1. single adatom of Co on Cu(100) with one quarter of its top-layer sites taken by Bi: r2SCAN+rVV10 (remark: the adatom is metastable, as it's lower once it enters or rearranges the surface; the added element's arrangement is assumed) distance to the nearest Cu atom (at its lowest site) 2.34 Å, height above the clean surface's outermost atom (at its lowest site) 0.86 Å, Bader charge (at its lowest site) 0.16 e, magnitude of its Hirshfeld spin moment (at its lowest site) 2.07 μB